When bilayer WSSe in AbA/AbA stacking with the Se planes facing (bottom layer S-W-Se, top layer Se-W-S, read upward) (under a normal load of 4 GPa, stacking sequence read from the bottom, uppercase = anion) is calculated with HSE06-D3(BJ) on r²SCAN+rVV10 geometries (remark: not checked against measurements; sensitive to the layer spacing, which this method didn't relax), the energy (enthalpy) relative to AbA BcB stacking is 258.85 meV per unit cell. We ran ωB97M-V//ωB97X-D3(BJ) on the gas-phase dissociation SbCl2(OtBu)⁻ → SbCl(OtBu) + Cl⁻ (remark: not checked against measurements) and found that its dissociation energy at 0 K is 1.47 eV.